DFT results

1. orthorhombic Y2Sc2As3S [Cmmm]: WC (remark: doubtful: it includes the strain energy of another functional's geometry) enthalpy of mixing ΔH_mix from the Cmmm end members Sc4As3S and Y4As3S 53.00 meV atom⁻¹